Relaxed structures from a DFT study of NH3 adsorbed on Mo(110) precovered with 2.3 (EtCp) per nm²

They can include metastable forms and reference structures, such as a clean host or a free molecule. Learned potentials proposed many of the starting structures, and made any amorphous part.

A slab (C28H39Mo100N), relaxed in rev-vdW-DF2 with the first 50 atoms held:
168
Lattice="13.6343 0 0 -4.5448 12.8545 0 0 0 25" pbc="T T F"
Mo 0 0 6
Mo 2.727 0 6
Mo 5.454 0 6
Mo 8.181 0 6
Mo 10.907 0 6
Mo -0.909 2.571 6
Mo 1.818 2.571 6
Mo 4.545 2.571 6
Mo 7.272 2.571 6
Mo 9.998 2.571 6
Mo -1.818 5.142 6
Mo 0.909 5.142 6
Mo 3.636 5.142 6
Mo 6.363 5.142 6
Mo 9.089 5.142 6
Mo -2.727 7.713 6
Mo 0 7.713 6
Mo 2.727 7.713 6
Mo 5.454 7.713 6
Mo 8.181 7.713 6
Mo -3.636 10.284 6
Mo -0.909 10.284 6
Mo 1.818 10.284 6
Mo 4.545 10.284 6
Mo 7.272 10.284 6
Mo 0.909 1.286 8.226
Mo 3.636 1.286 8.226
Mo 6.363 1.286 8.226
Mo 9.089 1.286 8.226
Mo 11.816 1.286 8.226
Mo 0 3.856 8.226
Mo 2.727 3.856 8.226
Mo 5.454 3.856 8.226
Mo 8.181 3.856 8.226
Mo 10.907 3.856 8.226
Mo -0.909 6.427 8.226
Mo 1.818 6.427 8.226
Mo 4.545 6.427 8.226
Mo 7.272 6.427 8.226
Mo 9.999 6.427 8.226
Mo -1.818 8.998 8.226
Mo 0.909 8.998 8.226
Mo 3.636 8.998 8.226
Mo 6.363 8.998 8.226
Mo 9.089 8.998 8.226
Mo -2.727 11.569 8.226
Mo 0 11.569 8.226
Mo 2.727 11.569 8.226
Mo 5.454 11.569 8.226
Mo 8.181 11.569 8.226
Mo 7.279 2.588 10.433
Mo 6.347 5.13 10.413
Mo 0.902 5.154 10.429
Mo 2.71 7.724 10.427
Mo 8.162 7.696 10.439
Mo -3.63 10.296 10.447
Mo 6.356 12.832 10.42
Mo 0.884 12.851 10.438
Mo 2.708 0 10.458
Mo 13.617 0.018 10.476
Mo -0.901 2.594 10.456
Mo 1.837 2.58 10.463
Mo 4.555 2.567 10.458
Mo 10.017 2.562 10.456
Mo 9.092 5.133 10.456
Mo 3.611 5.156 10.47
Mo 11.8 5.155 10.475
Mo 0.001 7.695 10.452
Mo 5.428 7.72 10.462
Mo 10.888 7.739 10.468
Mo -0.892 10.267 10.456
Mo 1.842 10.278 10.466
Mo 4.56 10.27 10.467
Mo 7.283 10.28 10.489
Mo 3.639 12.847 10.473
Mo 8.198 3.823 12.537
Mo 4.572 6.413 12.545
Mo -0.923 6.451 12.547
Mo -2.725 11.597 12.542
Mo 11.736 1.232 12.632
Mo 9.1 1.298 12.57
Mo 5.412 3.85 12.585
Mo -0.019 3.85 12.622
Mo 2.719 3.881 12.569
Mo 7.268 6.438 12.599
Mo -1.768 9.041 12.573
Mo 0.038 11.637 12.637
Mo 2.706 11.58 12.576
Mo 8.225 11.631 12.578
Mo 6.422 1.33 12.671
Mo 10.939 3.876 12.692
Mo 1.798 6.41 12.733
Mo 9.97 6.456 12.68
Mo 0.898 9.001 12.697
Mo 6.427 8.974 12.695
Mo 9.138 9.039 12.728
Mo 5.415 11.566 12.659
Mo 3.589 1.274 12.781
Mo 0.918 1.354 12.775
Mo 3.622 8.978 12.755
C 3.476 7.212 14.503
C 1.317 12.681 14.528
C 5.193 2.086 14.58
C 12.119 2.753 14.646
H 10.603 4.47 14.567
C 8.305 6.685 14.643
C 7.137 7.631 14.64
C -0.21 12.746 14.65
C 12.734 0.465 14.668
C 0.002 2.658 14.671
C 9.521 7.54 14.692
C 1.224 7.761 14.73
C 7.712 9.006 14.714
C 6.378 1.213 14.78
C 11.605 1.382 14.791
C 2.145 6.599 14.83
H 4.365 6.615 14.807
C 2.023 9.009 14.777
C 0.361 1.225 14.855
C 3.959 1.308 14.868
H 5.24 3.135 14.925
C 3.46 8.662 14.864
C 9.165 8.938 14.926
N 5.306 11.522 14.963
H 8.136 12.282 15.038
H 2.79 3.864 15.104
H 10.475 7.164 15.085
H -1.736 9.688 15.074
H 1.855 11.89 15.078
H 8.191 3.349 15.179
H 0.579 3.396 15.236
H 0.248 7.712 15.222
H 7.17 9.812 15.218
H 5.01 10.567 15.192
H -0.761 11.986 15.216
C 11.284 3.838 15.284
H 8.243 5.792 15.273
H 6.28 7.378 15.272
H 1.636 9.89 15.294
H 4.568 12.155 15.288
H 10.694 1.188 15.363
H -0.944 5.479 15.429
H 6.162 11.751 15.48
H 1.108 0.913 15.593
H 3.243 1.613 15.634
H 9.727 10.885 15.642
H 4.065 9.021 15.707
H 8.268 0.9 15.756
C 7.341 1.486 15.913
H 10.518 3.355 15.911
C 9.884 9.827 15.917
C 2.961 4.481 16.012
H 4.021 4.778 16.007
C 2.033 5.687 16.031
C -2.254 9.559 16.05
C 7.721 2.951 16.101
C -1.606 4.894 16.088
H 0.991 5.35 16.126
H 6.844 3.576 16.328
H -2.049 8.539 16.41
H 11.316 5.587 16.564
H -1.79 10.262 16.758
H 6.895 1.11 16.858
H 8.437 3.068 16.93
H 2.796 3.833 16.888
H -0.998 4.428 16.88
H 2.243 6.284 16.945
H 9.414 9.689 16.913

A slab (C28H39Mo100N), relaxed in rev-vdW-DF2 with the first 50 atoms held:
168
Lattice="13.6343 0 0 -4.5448 12.8545 0 0 0 25" pbc="T T F"
Mo 0 0 6
Mo 2.727 0 6
Mo 5.454 0 6
Mo 8.181 0 6
Mo 10.907 0 6
Mo -0.909 2.571 6
Mo 1.818 2.571 6
Mo 4.545 2.571 6
Mo 7.272 2.571 6
Mo 9.998 2.571 6
Mo -1.818 5.142 6
Mo 0.909 5.142 6
Mo 3.636 5.142 6
Mo 6.363 5.142 6
Mo 9.089 5.142 6
Mo -2.727 7.713 6
Mo 0 7.713 6
Mo 2.727 7.713 6
Mo 5.454 7.713 6
Mo 8.181 7.713 6
Mo -3.636 10.284 6
Mo -0.909 10.284 6
Mo 1.818 10.284 6
Mo 4.545 10.284 6
Mo 7.272 10.284 6
Mo 0.909 1.286 8.226
Mo 3.636 1.286 8.226
Mo 6.363 1.286 8.226
Mo 9.089 1.286 8.226
Mo 11.816 1.286 8.226
Mo 0 3.856 8.226
Mo 2.727 3.856 8.226
Mo 5.454 3.856 8.226
Mo 8.181 3.856 8.226
Mo 10.907 3.856 8.226
Mo -0.909 6.427 8.226
Mo 1.818 6.427 8.226
Mo 4.545 6.427 8.226
Mo 7.272 6.427 8.226
Mo 9.999 6.427 8.226
Mo -1.818 8.998 8.226
Mo 0.909 8.998 8.226
Mo 3.636 8.998 8.226
Mo 6.363 8.998 8.226
Mo 9.089 8.998 8.226
Mo -2.727 11.569 8.226
Mo 0 11.569 8.226
Mo 2.727 11.569 8.226
Mo 5.454 11.569 8.226
Mo 8.181 11.569 8.226
Mo 5.449 0.015 10.448
Mo -0.897 2.577 10.416
Mo 0.882 5.148 10.447
Mo 3.604 5.13 10.449
Mo 9.083 5.137 10.43
Mo 0.01 7.725 10.447
Mo 2.729 7.689 10.445
Mo -0.913 10.305 10.437
Mo 4.551 10.267 10.407
Mo 3.618 12.845 10.448
Mo 6.359 12.827 10.44
Mo -1.806 12.85 10.427
Mo 1.846 2.566 10.466
Mo 4.582 2.562 10.455
Mo 7.299 2.561 10.464
Mo 10.029 2.558 10.463
Mo 6.34 5.158 10.466
Mo 11.802 5.158 10.472
Mo -2.714 7.734 10.451
Mo 5.443 7.724 10.467
Mo 8.2 7.695 10.473
Mo 1.813 10.284 10.483
Mo 7.29 10.254 10.47
Mo 9.987 10.291 10.473
Mo 9.085 12.852 10.482
Mo 0.888 1.347 12.548
Mo 0.026 3.883 12.548
Mo 8.212 3.866 12.53
Mo 10.932 3.852 12.54
Mo 5.457 3.844 12.564
Mo 2.761 3.853 12.563
Mo 7.264 6.381 12.576
Mo -1.823 8.945 12.597
Mo 6.375 8.915 12.592
Mo 0.917 8.982 12.578
Mo 2.704 11.604 12.551
Mo 5.473 11.584 12.572
Mo 3.654 1.272 12.702
Mo 6.429 1.321 12.704
Mo 9.144 1.252 12.665
Mo 11.862 1.323 12.722
Mo 9.968 6.378 12.725
Mo -0.917 6.453 12.703
Mo 1.839 6.483 12.657
Mo 9.124 8.988 12.718
Mo 3.653 9.053 12.676
Mo 8.122 11.535 12.713
Mo -2.711 11.613 12.674
Mo 0.002 11.568 12.678
Mo 4.545 6.37 12.765
C 1.943 0.555 14.534
C 2.387 7.942 14.541
C -1.671 7.778 14.627
C 4.751 8.094 14.579
C -2.891 8.666 14.636
C 6.53 11.831 14.621
C 5.288 12.688 14.609
C 10.303 1.237 14.705
C -2.188 6.382 14.708
C 2.979 6.537 14.654
C 9.573 7.766 14.743
C 7.679 12.771 14.733
C 3.29 1.112 14.825
H 1.074 1.186 14.816
C 3.515 8.905 14.785
C -1.233 11.557 14.769
C -2.639 11.959 14.803
C -0.395 12.764 14.773
C 11.744 1.281 14.931
C 10.002 6.391 14.946
C 4.441 6.67 14.864
N 6.754 1.575 15.012
H 5.708 8.503 14.962
H 7.343 2.407 15.122
H 7.324 5.423 15.08
H 1.464 8.165 15.1
H 2.305 11.419 15.103
H 9.695 2.033 15.154
H -1.59 5.577 15.15
H 2.458 5.751 15.215
H 8.618 8.11 15.156
H -0.893 10.624 15.224
H 6.524 10.93 15.245
H 4.447 12.358 15.227
H 8.61 12.461 15.21
H -0.835 8.071 15.273
H -2.863 9.557 15.267
H 0.576 12.728 15.259
H 7.221 0.789 15.479
H 5.872 1.758 15.502
H -3.365 11.482 15.466
H -0.218 2.461 15.637
H 2.624 2.97 15.607
H 9.586 4.39 15.588
H 4.984 6.094 15.616
H 11.859 3.265 15.703
H 4.351 2.778 15.753
C 3.402 2.22 15.852
C 12.353 2.291 15.874
C 9.345 5.422 15.904
C 3.495 9.829 15.98
H 4.451 10.38 16.003
C 2.334 10.81 16.032
C 7.836 5.576 16.053
H 1.361 10.299 16.091
H 7.562 6.572 16.434
H 7.431 4.831 16.757
H 9.816 5.559 16.899
H 3.484 9.208 16.901
H 2.414 11.482 16.903
C 3.213 1.729 17.294
C 12.202 1.879 17.345
H 2.239 1.228 17.41
H 12.724 0.93 17.543
H 3.992 1.001 17.572
H 11.142 1.739 17.608
H 3.255 2.564 18.01
H 12.622 2.645 18.015

A slab (C28H39Mo100N), relaxed in rev-vdW-DF2 with the first 50 atoms held:
168
Lattice="13.6343 0 0 -4.5448 12.8545 0 0 0 25" pbc="T T F"
Mo 0 0 6
Mo 2.727 0 6
Mo 5.454 0 6
Mo 8.181 0 6
Mo 10.907 0 6
Mo -0.909 2.571 6
Mo 1.818 2.571 6
Mo 4.545 2.571 6
Mo 7.272 2.571 6
Mo 9.998 2.571 6
Mo -1.818 5.142 6
Mo 0.909 5.142 6
Mo 3.636 5.142 6
Mo 6.363 5.142 6
Mo 9.089 5.142 6
Mo -2.727 7.713 6
Mo 0 7.713 6
Mo 2.727 7.713 6
Mo 5.454 7.713 6
Mo 8.181 7.713 6
Mo -3.636 10.284 6
Mo -0.909 10.284 6
Mo 1.818 10.284 6
Mo 4.545 10.284 6
Mo 7.272 10.284 6
Mo 0.909 1.286 8.226
Mo 3.636 1.286 8.226
Mo 6.363 1.286 8.226
Mo 9.089 1.286 8.226
Mo 11.816 1.286 8.226
Mo 0 3.856 8.226
Mo 2.727 3.856 8.226
Mo 5.454 3.856 8.226
Mo 8.181 3.856 8.226
Mo 10.907 3.856 8.226
Mo -0.909 6.427 8.226
Mo 1.818 6.427 8.226
Mo 4.545 6.427 8.226
Mo 7.272 6.427 8.226
Mo 9.999 6.427 8.226
Mo -1.818 8.998 8.226
Mo 0.909 8.998 8.226
Mo 3.636 8.998 8.226
Mo 6.363 8.998 8.226
Mo 9.089 8.998 8.226
Mo -2.727 11.569 8.226
Mo 0 11.569 8.226
Mo 2.727 11.569 8.226
Mo 5.454 11.569 8.226
Mo 8.181 11.569 8.226
Mo 2.735 0.011 10.43
Mo 8.206 0.016 10.444
Mo 7.26 2.567 10.44
Mo 9.98 2.604 10.446
Mo 12.709 2.567 10.434
Mo 6.36 5.118 10.45
Mo 2.738 7.708 10.448
Mo 8.185 7.711 10.401
Mo 1.816 10.273 10.442
Mo 9.98 10.273 10.44
Mo 10.927 0.001 10.46
Mo 1.814 2.593 10.481
Mo 4.54 2.561 10.467
Mo -1.807 5.132 10.458
Mo 3.63 5.141 10.493
Mo 0.927 5.158 10.49
Mo 9.084 5.158 10.47
Mo -2.717 7.693 10.456
Mo 0.01 7.731 10.453
Mo 5.457 7.697 10.458
Mo -0.929 10.296 10.469
Mo 4.524 10.29 10.457
Mo 7.244 10.292 10.457
Mo -4.524 12.849 10.465
Mo 0.93 12.83 10.467
Mo 3.648 1.276 12.522
Mo 11.852 1.271 12.547
Mo 0.898 9.008 12.536
Mo -0.008 11.555 12.54
Mo 0.91 1.293 12.557
Mo 9.089 1.265 12.607
Mo 5.538 3.912 12.621
Mo 10.941 3.867 12.598
Mo 4.52 6.418 12.627
Mo 9.966 6.418 12.579
Mo 3.623 8.926 12.55
Mo 6.317 9.036 12.572
Mo 9.081 9.051 12.578
Mo 6.399 1.218 12.665
Mo -0.018 3.795 12.667
Mo 8.216 3.848 12.716
Mo 1.796 6.334 12.713
Mo -0.932 6.507 12.727
Mo 7.273 6.536 12.654
Mo -1.893 8.996 12.69
Mo 2.718 11.508 12.714
Mo 8.206 11.537 12.728
Mo -2.682 11.612 12.721
Mo 5.451 11.595 12.709
Mo 2.748 3.872 12.789
C 6.058 5.477 14.501
C 9.197 0.128 14.636
C 7.942 0.959 14.639
C 6.682 4.085 14.629
C -1.165 4.707 14.577
C 8.404 5.712 14.577
C 10.172 9.244 14.619
C 8.979 10.171 14.627
C 6.809 0.006 14.721
C 1.171 5.062 14.699
C 0.474 6.399 14.674
C -2.266 10.114 14.719
C 4.199 11.567 14.712
C 9.527 11.551 14.732
C 0.115 4.004 14.817
C 8.146 4.274 14.812
C -0.988 6.167 14.816
C 7.146 6.476 14.775
H 4.184 2.466 14.895
N 3.486 3.223 14.938
H 11.522 4.237 14.913
C -2.659 11.502 14.928
C 2.756 11.503 14.916
H 5.107 5.702 15.023
H 9.345 6.144 14.969
H 5.971 9.069 15.062
H 4.828 10.785 15.149
H 5.841 0.288 15.15
H 12.139 1.72 15.232
H 0.912 7.249 15.209
H 10.126 8.336 15.231
H -1.323 9.758 15.154
H 8.951 12.361 15.193
H 10.029 0.458 15.266
H 7.926 1.849 15.269
H 6.222 3.314 15.258
H 8.124 9.899 15.252
H 3.927 4.008 15.433
H 2.011 4.995 15.398
H 0.974 2.148 15.515
H 2.697 2.897 15.508
H 1.013 10.415 15.527
H 2.364 0.605 15.644
H 8.714 3.709 15.558
H -1.588 6.702 15.559
H 2.51 9.485 15.583
H -0.824 12.333 15.646
C 2.083 10.482 15.798
C 0.229 2.897 15.852
H 4.918 7.897 15.87
C 5.897 8.397 15.944
C -1.905 12.414 15.862
C 7.056 7.411 15.958
H 8.008 7.963 16.035
C 12.571 2.144 16.16
H 11.813 2.799 16.615
H 0.613 3.329 16.801
H 5.897 9.03 16.847
H 12.762 1.313 16.856
H 6.994 6.793 16.879
C 2.228 10.809 17.291
C -2.171 12.096 17.34
H 1.773 11.784 17.526
H 3.289 10.856 17.58
H -1.877 11.062 17.577
H -3.24 12.204 17.579
H 1.737 10.046 17.914
H -1.603 12.77 18.001

A slab (C28H39Mo100N), relaxed in rev-vdW-DF2 with the first 50 atoms held:
168
Lattice="13.6343 0 0 -4.5448 12.8545 0 0 0 25" pbc="T T F"
Mo 0 0 6
Mo 2.727 0 6
Mo 5.454 0 6
Mo 8.181 0 6
Mo 10.907 0 6
Mo -0.909 2.571 6
Mo 1.818 2.571 6
Mo 4.545 2.571 6
Mo 7.272 2.571 6
Mo 9.998 2.571 6
Mo -1.818 5.142 6
Mo 0.909 5.142 6
Mo 3.636 5.142 6
Mo 6.363 5.142 6
Mo 9.089 5.142 6
Mo -2.727 7.713 6
Mo 0 7.713 6
Mo 2.727 7.713 6
Mo 5.454 7.713 6
Mo 8.181 7.713 6
Mo -3.636 10.284 6
Mo -0.909 10.284 6
Mo 1.818 10.284 6
Mo 4.545 10.284 6
Mo 7.272 10.284 6
Mo 0.909 1.286 8.226
Mo 3.636 1.286 8.226
Mo 6.363 1.286 8.226
Mo 9.089 1.286 8.226
Mo 11.816 1.286 8.226
Mo 0 3.856 8.226
Mo 2.727 3.856 8.226
Mo 5.454 3.856 8.226
Mo 8.181 3.856 8.226
Mo 10.907 3.856 8.226
Mo -0.909 6.427 8.226
Mo 1.818 6.427 8.226
Mo 4.545 6.427 8.226
Mo 7.272 6.427 8.226
Mo 9.999 6.427 8.226
Mo -1.818 8.998 8.226
Mo 0.909 8.998 8.226
Mo 3.636 8.998 8.226
Mo 6.363 8.998 8.226
Mo 9.089 8.998 8.226
Mo -2.727 11.569 8.226
Mo 0 11.569 8.226
Mo 2.727 11.569 8.226
Mo 5.454 11.569 8.226
Mo 8.181 11.569 8.226
Mo 5.468 0.004 10.447
Mo 10.941 0.01 10.434
Mo 0.931 5.132 10.419
Mo 3.652 5.146 10.449
Mo 9.105 5.137 10.422
Mo 0.007 7.699 10.447
Mo 2.703 7.731 10.431
Mo 5.43 7.707 10.439
Mo 10.906 7.698 10.395
Mo -0.91 10.269 10.441
Mo 4.553 10.262 10.448
Mo 1.79 2.567 10.462
Mo 4.529 2.576 10.463
Mo 7.248 2.572 10.459
Mo 9.98 2.572 10.466
Mo 12.719 2.572 10.467
Mo -1.798 5.132 10.473
Mo 6.386 5.129 10.455
Mo 8.179 7.719 10.483
Mo 1.808 10.299 10.473
Mo 7.26 10.291 10.467
Mo 9.994 10.272 10.456
Mo -4.516 12.837 10.477
Mo -1.794 12.841 10.478
Mo 3.661 12.845 10.473
Mo -0.918 6.4 12.539
Mo 4.58 6.403 12.528
Mo 0.932 1.241 12.57
Mo 3.617 1.287 12.565
Mo 6.389 1.269 12.56
Mo 9.089 1.289 12.566
Mo 11.833 1.288 12.572
Mo 2.73 3.875 12.643
Mo 7.215 6.42 12.59
Mo 1.848 6.479 12.626
Mo -1.799 9.004 12.566
Mo 9.097 8.985 12.574
Mo 3.686 9.062 12.616
Mo 8.207 11.509 12.624
Mo 2.765 11.578 12.59
Mo 5.448 3.819 12.7
Mo 10.916 3.845 12.679
Mo 8.175 3.865 12.73
Mo 10.022 6.411 12.671
Mo 0.881 9.024 12.685
Mo -2.703 11.519 12.727
Mo 5.495 11.64 12.68
Mo 0.045 3.875 12.796
Mo 6.356 8.932 12.771
Mo 0.035 11.594 12.753
C 4.226 10.627 14.518
C 0.14 5.607 14.619
C 8.208 5.55 14.567
C -0.706 9.197 14.617
C 4.794 9.209 14.631
C -1.942 10.056 14.627
C 9.717 3.788 14.733
C 1.781 3.969 14.734
C 10.483 5.049 14.707
C 2.46 5.29 14.684
C 0.449 10.13 14.73
C 6.572 10.762 14.669
C -1.468 11.455 14.746
C 9.545 6.188 14.778
C 1.432 6.328 14.756
C 5.348 11.571 14.806
C 8.291 4.098 14.855
C 0.324 4.162 14.926
H 7.311 6.125 14.893
C 6.253 9.33 14.872
N 5.304 3.835 14.99
H -0.758 6.127 14.984
H 3.285 10.869 15.041
H 7.538 11.154 15.032
C -0.03 11.492 14.973
H 3.434 5.478 15.141
H 11.433 1.038 15.204
H 10.118 2.884 15.194
H 2.24 3.092 15.207
H 11.428 5.11 15.238
H -0.711 8.287 15.224
H 4.256 8.431 15.19
H -2.797 9.733 15.227
H 1.384 9.812 15.207
H -2.109 12.242 15.159
H 4.148 1.363 15.289
H 5.858 3.034 15.304
H 4.361 3.718 15.367
H 5.712 4.685 15.393
H 1.546 7.191 15.418
H 8.933 0.507 15.5
H 7.692 3.571 15.6
H 9.084 8.116 15.607
H 6.773 8.727 15.62
H 1.65 12.706 15.564
C 9.72 7.242 15.849
H 10.761 7.605 15.827
C 5.19 12.671 15.833
H 12.202 3.381 15.931
C 0.649 12.432 15.946
H 0 2.375 16.035
C 11.012 0.593 16.128
C -0.343 3.425 16.068
C 4.391 0.84 16.237
H 7.248 12.802 16.558
H 3.443 0.614 16.747
H 10.824 1.409 16.841
H 4.83 12.216 16.78
H 4.958 1.528 16.883
H 0.814 11.889 16.898
H 8.336 6.402 17.322
C 9.385 6.731 17.259
C -0.023 4.043 17.436
H -0.401 5.076 17.5
H 10.021 5.872 17.524
H 1.064 4.077 17.611
H 9.539 7.516 18.014
H -0.481 3.464 18.252
